## galena (PbS), (1 1 0) surface plane, 18.8 Å film
DFT-PBEsol results
surface energy per unit area: 0.48 J m⁻²